| compound | symmetry | case | functional | remark | energy of formation [eV] |
|---|---|---|---|---|---|
| Mg$_4$Sc$_5$Au | P4/mmm | neutral point defect Va$_\text{Mg}$ (8-fold site), 40-atom cell, from the pure elements | DFT (PBEsol) | - | 1.86 |
| HfTiPt$_2$Se$_8$ | P2/m | neutral point defect Va$_\text{Pt}$ (site 1 of 2), 24-atom cell, from the pure elements | rev-vdW-DF2 | - | 3.22 |
| MnSbTe | - | neutral point defect Va$_\text{Mn}$ in a sheet, 36-atom cell, from the pure elements | DFT (PBEsol) | - | 0.24 |
| Ba4Ga | I4/m | neutral Ba vacancy, 25-atom cell, Ga-rich | DFT (r2SCAN) | - | 0.83 |
| Ta$_{13}$Nb$_3$ | Amm2 | neutral point defect Va$_\text{Ta}$ (site 5 of 7), 32-atom cell, Nb-rich | PET-MAD-S 1.6 (machine-learned potential) | - | 2.83 |
| Cd$_2$Zn$_5$S$_5$Se$_2$ | R3m | neutral point defect Va$_\text{Zn}$ (site 1 of 5), 42-atom cell, from the pure elements | r2SCAN+D3(BJ)-ATM | - | 4.50 |
| PdNi$_2$Se$_2$ | C2/m | neutral point defect Va$_\text{Ni}$, 40-atom cell, from the pure elements | r2SCAN+rVV10 | - | 0.53 |
| SrRu$_2$GeAs | I4mm | neutral point defect Sr$_\text{i}$, 25-atom cell, from the pure elements | rev-vdW-DF2 | doubtful: it includes the strain energy of another functional's geometry | 5.08 |